Computed values

At the r2SCAN+rVV10 level, a neutral Sr vacancy in beta-SrSi2 (I41/amd) (30-atom cell, Sr-rich) (remark: doubtful: it includes the strain energy of another functional's geometry) shows a defect formation energy of 3.82 eV.

According to SevenNet-l3i5 (machine-learned potential), the (001) face of orthorhombic MoFe2B4 (Immm) (18.8 Å thick film) has a γ_surf of 2.40 J/m2.

At the vdW-DF level, the (111) face of cubic Ag3Zn (Pm-3m) (6.9 Å thick film) shows a WF of 4.13 eV.

According to DFT (PBEsol), the neutral nitrogen interstitial in cubic LiIn (Pm-3m) (lithium-rich, 32 atoms/cell) has a defect formation energy of 0.82 eV.

At the DFT (PBEsol) level, cubic Y3AlN4 (P-43m) shows a cell parameter a of 5.014 angstrom, a crystallographic density Dx of 4.608 g/cm³, an average nearest-neighbor distance of 2.076 angstrom and an average distance from Y to its 4 nearest neighbors of 2.244 angstrom.

According to DFT (PBE), the (010) face of orthorhombic Y2GaSn2As (Amm2) (8.8 Å thick film) has an average nearest-neighbor distance of 3.000 angstrom, a slab thickness d between the centres of the outermost atoms of 6.811 angstrom and a minimum distance between any two atoms of 2.910 angstrom.

According to HSE06@PBE, a barium atom occupying a strontium lattice site (site 2 of 2) in monoclinic ordered Sr0.6Ca0.4O (C2/m) (substituted fraction x = 1/9) has a calculated largest gap near EF of 4.929 eV and a calculated occupied-unoccupied gap of 4.929 eV.

Experimentally, CuI (F-43m) has an electron affinity of 3 eV. According to optB88-vdW, the (110) face of γ-CuI (F-43m) (10.5 Å thick film) has an electron affinity of 3.17 eV.